S substituting for Si at the coincidence interface of C54 TiSi2(001) with N-terminated wurtzite AlN(000-1), one solute atom per 0.79 nm², matched at 4:9 surface cells, rotated by 0.1°, AlN strained by 2.5% and 1.9%, with a the shortest axis and c the longest by DFT-r2SCAN (remark: not checked against measurements; an idealized interface, with no sites tried inside the AlN; may depend strongly on the coverage; the conductor would break within itself first; the fracture surfaces are metastable) → free-surface segregation energy from a substitutional site in bulk TiSi2 (negative if bound) (solute on the TiSi2 fracture surface) -2.36 eV
P substituting for Si at the coincidence interface of C54 TiSi2(001) with N-terminated TiN(111), one solute atom per 1.38 nm², matched at 7:19 surface cells, rotated by 4.2°, TiN strained by -3.1% and -3.6%, with a the shortest axis and c the longest by DFT-r2SCAN (remark: not checked against measurements; an idealized interface, with no sites tried inside the TiN; may depend strongly on the coverage; the host has moments that may be an artifact; the conductor would break within itself first; the fracture surfaces are metastable) → free-surface segregation energy from a substitutional site in bulk TiSi2 (negative if bound) (solute on the TiSi2 fracture surface) -1.20 eV